crystal; case; method; remark; quadrupole coupling C_Q of ¹⁷O [MHz]; field-gradient asymmetry η
low-density amorphous structure of InGaZnO4 at 4.75 grams per cubic centimetre; "O atom (bonded to 1 In and 2 Ga; 2.45 Å from the defect) at an O vacancy (charge 0; the missing O was bonded to 1 In and 2 Ga; nearest metals Ga at 1.5 Å, In at 1.9 Å, Ga at 2.7 Å, Zn at 3.2 Å and Zn at 3.3 Å)"; r2SCAN; "such values missed their lab check; a learned potential made the glass"; 5.33; 0.48